BaZnTe2O7 (Ama2) was studied in r2SCAN meta-GGA, where its high-frequency dielectric constant ε$_∞$ (r2SCAN) equals 3.98.
Within r2SCAN meta-GGA, Ca2HfO4 (Pbam) is found to have a ρ$_{calc}$ of 5.84 g/cm³, an E$_{compound}$ − E$_{competing}$ phases of 3 meV/atom and a cohesive energy E$_c$ of 6.65 eV/atom.
Within r2SCAN meta-GGA, hexagonal PrZn$_5$ (P6/mmm, #191) is found to have a shear modulus G of 43 GPa and a Young modulus of 110 GPa.
triclinic Zr$_7$O$_{11}$N$_2$ (P1, #1) was studied in r2SCAN meta-GGA, where its bulk modulus equals 205 GPa.